Q: What does TM give for orthorhombic AlTlCu2Se4 (Aem2, #39) (remark: doubtful: it includes the strain energy of another functional's geometry)?
A: The energy of formation is -0.30 eV/atom.

Q: What does LDA give for In3Al2As2Sb3 (R3m) (remark: doubtful: it includes the strain energy of another functional's geometry)?
A: The energy of formation is -0.14 eV/atom.

Task: estimate the PET-OMat-S (machine-learned potential) result for orthorhombic Al3PdY4 (Pmm2, #25).
Answer: energy of formation -0.54 eV/atom

Task: estimate the r2SCAN result for CoSn4 (Ccce).
Answer: energy of formation 0.08 eV/atom